Simulation summary

regular Ga-O bond near the a-HfO2/a-InGa3Zn2O8 interface, 2.2 Å into the amorphous InGa3Zn2O8 from interface 1, total charge 0, reaction: Ga-O + NH3 → Ga-NH2 + H-O; DFT (r2SCAN) (remark: one path at one site in one model; the products have a lower arrangement; not checked against measurements); final-state energy, E_FS, with the bare neutral site and NH3 in the gas phase as the energy zero 1.32 eV